r2SCAN gives Ca3Al2As4 (C2/c) (-1.2% biaxial strain in the (010) plane) a volume per atom of 24 Å3/atom.

LDA predicts that MgZn4Te4S (I-4) has a volume per atom of 26 Å3/atom.